Computed values

| Crystal | Case | Method | Remark | Result |
|---|---|---|---|---|
| gas-phase reaction SiF3(NEt2) → SiHF3 + EtN=CHMe | - | PBE0-D3(BJ) | - | magnitude of the transition state's imaginary frequency 722 cm-1; C-H distance in the transition state (breaking bond) 1.843 Å; Si-N distance in the transition state (breaking bond) 1.811 Å; Si-H distance in the transition state (forming bond) 1.643 Å |
| *CH2C(C)CHO + *O → *CH2C(C)CO + *OH on Ru(10-15) | - | r²SCAN+rVV10//rev-vdW-DF2 | the same calculation in rev-vdW-DF2 missed its lab check | activation barrier from the separately adsorbed reactants 1.76 eV |
| slab model of the tetragonal ZrO2 (101) surface (P42/nmc, free-standing, 5 cation layers) | indexed on a 3.6 × 3.6 × 5.2 Å cell, with 5 H2O taken up on each face per 45 Å² cell | PBEsol on r²SCAN+rVV10 geometries | not checked against measurements; some molecules are loosely bound and turn easily; sensitive to the arrangement of H | magnitude of the difference between its faces' vacuum levels 1.21 eV |
| (B, H) co-doped anatase TiO2 (1 B_Ti + 1 H_i in 8 f.u.) | lowest arrangement found, stress-free, space group P1 | r²SCAN+rVV10 | not checked against measurements | mean bond length of Ti 1.936 Å; effective coordination number of Ti 5.6; mean bond length of B 1.377 Å; effective coordination number of B 3; mean bond length of H 0.988 Å; effective coordination number of H 1 |
| monoclinic HfO2 | F_i, charge -1, atom: Hf with 7 O at 2.05 to 2.29 Å and 1 F at 2.14 Å, 2.1 Å from the defect | r2SCAN | - | Bader charge of Hf (ground state) 2.67 e; change in the Bader charge of Hf (from the perfect crystal) 0.02 e |
| tetragonal (P42/nmc) HfO2 with La on 12.5% of the cation sites and compensating vacancies on 3.12% of the O sites | clamped to the polar phase's (111) plane at +2% biaxial strain, in its own lowest orientation, one quasi-random Hf28La4O62 cell | LDA | not checked against measurements; the tetragonal cell is distorted, and is tetragonal only on average | mean optical permittivity 5.07 |
| a free-standing (110) film of 4 cation layers cut from rutile (P42/mnm) TiO2 | 2×1 cell, with 2 × (O replaced by 2 F) on each face per 38 Å² cell | one-shot HSE06 on r²SCAN+rVV10 orbitals and geometries | not checked against measurements; one-shot gaps come out too wide in this compound; the k-mesh can miss a band edge | electron affinity (from the bulk band edge, mean of both faces) 5.71 eV |
| isolated Ge⁰–Pd⁰ atom pair | lowest electronic state found, classical scattering by the repulsive part of the potential, by centre-of-mass energy | scalar-relativistic Hartree-Fock | not checked against measurements | momentum-transfer cross section (at 100 eV) 4.39 Å²; momentum-transfer cross section (at 300 eV) 2.84 Å²; momentum-transfer cross section (at 1000 eV) 1.53 Å²; momentum-transfer cross section (at 3000 eV) 0.819 Å² |